{"formula": "SiC", "sg": "F-43m", "case": "in biaxial tension in (100), equal strains in the plane, free along its normal", "xc": "r²SCAN", "mean in-plane Cauchy stress at a biaxial strain of 0.8% [GPa]": 3.60, "mean in-plane Cauchy stress at a biaxial strain of 2% [GPa]": 8.64, "mean in-plane Cauchy stress at a biaxial strain of 4% [GPa]": 16.2, "mean in-plane Cauchy stress at a biaxial strain of 6% [GPa]": 22.8, "mean in-plane Cauchy stress at a biaxial strain of 8% [GPa]": 28.6, "mean in-plane Cauchy stress at a biaxial strain of 10% [GPa]": 33.7}
{"formula": "Ru", "sg": "Fm-3m", "case": "stretched equally in all directions within (111), thickness unconstrained", "xc": "r²SCAN", "remark": "run without spin, though a magnetic state lies lower at the highest stress; past the first instability in r2SCAN", "mean in-plane Cauchy stress at a biaxial strain of 4% [GPa]": 24.3, "mean in-plane Cauchy stress at a biaxial strain of 6% [GPa]": 32.3, "mean in-plane Cauchy stress at a biaxial strain of 8% [GPa]": 38.0, "mean in-plane Cauchy stress at a biaxial strain of 10% [GPa]": 41.9, "mean in-plane Cauchy stress at a biaxial strain of 12% [GPa]": 44.0, "mean in-plane Cauchy stress at a biaxial strain of 14% [GPa]": 44.3}
{"formula": "BAs", "sg": "F-43m", "case": "stretched equally in all directions within (100), thickness unconstrained", "xc": "RPBE", "mean in-plane Cauchy stress at a biaxial strain of 12% [GPa]": 21.7, "mean in-plane Cauchy stress at a biaxial strain of 14% [GPa]": 23.4, "mean in-plane Cauchy stress at a biaxial strain of 16% [GPa]": 24.6, "mean in-plane Cauchy stress at a biaxial strain of 18% [GPa]": 25.5, "mean in-plane Cauchy stress at a biaxial strain of 20% [GPa]": 26.1, "mean in-plane Cauchy stress at a biaxial strain of 22% [GPa]": 26.5}
{"formula": "TaAl3", "sg": "I4/mmm", "case": "D022 structure, in biaxial tension in (100), equal strains in the plane, free along its normal", "xc": "GGA-PBEsol", "remark": "past the first instability in r2SCAN", "mean in-plane Cauchy stress at a biaxial strain of 9% [GPa]": 15.0, "mean in-plane Cauchy stress at a biaxial strain of 10% [GPa]": 15.1, "mean in-plane Cauchy stress at a biaxial strain of 10.5% [GPa]": 14.9, "mean in-plane Cauchy stress at a biaxial strain of 11% [GPa]": 14.3, "mean in-plane Cauchy stress at a biaxial strain of 12% [GPa]": 7.38}
{"formula": "lithium tantalum oxide (LiTaO3)", "sg": "R3c", "case": "structure type LiNbO3, equal biaxial tensile strain parallel to (11-20), stress-free along the normal", "xc": "r²SCAN", "remark": "past the first instability in r2SCAN", "mean in-plane Cauchy stress at a biaxial strain of 16.5% [GPa]": 16.8, "mean in-plane Cauchy stress at a biaxial strain of 17% [GPa]": 16.3, "mean in-plane Cauchy stress at a biaxial strain of 18% [GPa]": 8.98}